Simulation summary

When Fe3Cr3W8N16 [P-3m1] is calculated with DFT-r2SCAN (remark: the magnetic order is undecided), the magnetic moment per atom is 0.3 Bohr magnetons per atom.

When MnGa4As4Se [R3m] is calculated with DFT-HSE06, the calculated bandgap energy is 1.1 eV.

When Fe4RhAlSi4 [P4mm] is calculated with DFT-r2SCAN, the ρ is 7.12 g cm⁻³, the cohesive energy (E_coh) is 5.01 eV/atom and the D(EF) is 0.176 per eV per atom.

We ran r2SCAN+rVV10 on Cu2ZnBr4 [I-42m] and found that its pressure derivative of the average refractive index (dn/dP) is 21.76 10⁻³ per GPa, its largest stress-optical coefficient is 51 per TPa, its max. AOFM for longitudinal acoustic waves is 29.95 10⁻¹⁵ s³/kg and its maximum Brillouin figure of merit n⁷p²/(ρv) is 500.3 10⁻⁹ m² s/kg.